Calculated properties

[r²SCAN] GaAs (space group F-43m) doped with Si to 1.4×10²¹ cm⁻³ (6.25% substitution of Ga), periodic array of neutral dopants, at the undoped r2SCAN lattice, no spin-orbit coupling (remark: not checked against measurements): Ec(L) − E_CBM in the undoped host = 0.411 eV, doping-induced change in the conduction valley offset EL − Ec = -0.003 eV
[r²SCAN] RuAl [Pm-3m], free-standing 1.04 nm thick (100) film, 7 atomic layers, both faces Al-terminated, with 5.6 F atoms/nm² adsorbed in an ordered layer on the top face (remark: this method missed its lab check on elements' work functions): (Φ_top + Φ_bottom)/2 = 4.71 eV
[HSE06] wurtzite ZnO [P63mc], N on O's site next to interstitial Zn, charge +2, spin 1/2, about C1 symmetry, nucleus: O with 4 Zn at 1.92 to 2.02 Å, 3.22 Å from the atom with the most spin: isotropic ¹⁷O HFCC = -6.20 MHz, axial component of the ¹⁷O hyperfine tensor, (A∥ − A_iso)/2 = -7.17 MHz, ¹⁷O quadrupolar coupling constant CQ = -1.04 MHz, ηQ = 0.10, Voronoi spin population of the atom = 0.040 electrons, s-projected spin magnetization within the atom's PAW sphere = 0.001 electrons
[RPBE on r²SCAN+rVV10 geometries] one Ti atom on free-standing pristine graphene, at 4% biaxial tension (remark: not checked against measurements): ΔE‡ for passage through the sheet, relative to the landing site = 5.52 eV